At the transition-state theory on optB88-vdW//r2SCAN+rVV10 (no better than guessing on published processes) level, the initial uptake of pentakis(dimethylamido)tantalum after the inhibitor aniline (100 Pa; a full layer wherever it stays) on clean Ru(0001) vs. amorphous SiO2 with 4.1 OH/nm² (precursor at 10 Pa) (remark: r2SCAN+rVV10 missed its lab check on sticking probabilities; first steps on ideal surfaces, not a film's selectivity; one patch of a glass that a learned potential made; the slab has a lower form; this approach missed its lab check on selectivity; uptake on Ru(0001) may be too high) shows a log10 of the uptake rate on Ru(0001) over that on SiO2 (150 °C) of -4.0, a log10 of the uptake rate on Ru(0001) over that on SiO2 (250 °C) of -5.2 and a log10 of the uptake rate on Ru(0001) over that on SiO2 (350 °C) of -5.9.